Simulation summary

Crystal, Space group, Theory, Remark, Result, experimental value
Y4Au3In, P4/mmm, r2SCAN, "metallic, and in good metals electrons carry most of the heat", B/G 2.61; longitudinal sound velocity v_L 3.72 km s⁻¹; speed of sound (transverse waves) 1.87 km s⁻¹; average speed of sound 2.10 km s⁻¹; Θ_D 217 K; minimum lattice thermal conductivity κ_min 0.50 W/(m·K), -
ErMgPd, P6̄2m, r2SCAN, -, average Bader charge of Er 1.46 e; average Bader charge of Mg 1.37 e; average Bader charge of Pd -2.83 e, -
Hf3Ti2As3, P63/mcm, r2SCAN, -, average QTAIM atomic volume of Hf 16.4 Å^3; average QTAIM atomic volume of Ti 11.2 Å^3; average QTAIM atomic volume of As 22.4 Å^3, -
Sr2MnN3, Cmce, r2SCAN, -, B/G 1.97; longitudinal sound velocity v_L 5.77 km s⁻¹; speed of sound (transverse waves) 3.18 km s⁻¹; average speed of sound 3.54 km s⁻¹; Θ_D 423 K; minimum lattice thermal conductivity κ_min 1.1 W/(m·K), -
NpCo₂GeC, Cmcm, r2SCAN, -, formation enthalpy -0.31 eV atom⁻¹, -
EuAuSb, P63/mmc, r²SCAN+rVV10, -, average interband ε₂ between 800 and 2500 nm 14, -
Na₂Co₃Cl₈, R3̄m, r²SCAN+U, -, shortest Co–Cl bond length 2.46 Å; shortest Na–Cl bond length 2.78 Å, -
Ti6NiRh5, Immm, r2SCAN, -, principal component of the electric field gradient at the nickel site -0.99 ×10²¹ V/m²; EFG asymmetry parameter η at the Ni site 0.19; size of the Ni NMR quadrupolar coupling C_Q 3.86 MHz; max. NQR freq. (Ni) 1.94 MHz, -
La₃NiRh₂InSn₂, Amm2, r2SCAN, -, average QTAIM atomic volume of La 21.8 Å^3; average QTAIM atomic volume of Ni 17.1 Å^3; average QTAIM atomic volume of Rh 24.6 Å^3; average QTAIM atomic volume of In 23.6 Å^3; average QTAIM atomic volume of Sn 24.6 Å^3, -
FeCo2, P-3m1, r2SCAN, -, average interband ε₂ between 800 and 2500 nm 13, -
Ce₂Co₃Si₅, Ibam, r2SCAN, -, total magnetic moment per atom 0.00 μ_B/atom, -
CuScOS, P2221, r2SCAN, -, volume per atom 17.4 A^3/atom, -
Mg₂NbRh₄In, P4/mmm, r2SCAN, -, bulk resistivity times mean free path along the axis where the product is largest 29.4 ×10⁻¹⁶ Ω m², -
caledonite (Pb₅Cu₂(CO₃)(SO₄)₃(OH)₆), -, r²SCAN+U+rVV10, -, energy above the convex hull 0.0 meV atom⁻¹; volumetric mass density 5.81 g cm⁻³; formation energy with SOC -1.376 eV atom⁻¹, "density = 5.76 g/cm³ (caledonite, measured specific gravity)"
Ca₃Rh₂Pd₂As₄, P3̄m1, r2SCAN, -, calcium 3d density of states at the Fermi energy per eV per calcium atom 0.21; rhodium 4d density of states at the Fermi energy per eV per rhodium atom 0.87; palladium 4d density of states at the Fermi energy per eV per palladium atom 0.36; arsenic 4s density of states at the Fermi energy per eV per arsenic atom 0.030; arsenic 4p density of states at the Fermi energy per eV per arsenic atom 0.52, -
YRh₂GaGe, I4mm, r2SCAN, -, compression modulus 139 GPa, -